[HSE06] BaSr2MgP2O (I4mm) (remark: doubtful): electron effective mass = 0.35 m₀
[PBEsol+D3(BJ)] C14H8Te2 (P21/c): electron effective mass = 1.82 m₀
[r2SCAN+D3(BJ)] C3H3BrN2O3 (P2_1/m), (001) in-plane biaxial strain of +1%, no out-of-plane cell relaxation (remark: doubtful): electron effective mass = 4.94 m₀
[PBEsol+D3] chalcopyrite CuAlTe2, -0.75% [001] uniaxial strain: electron effective mass = 0.10 m₀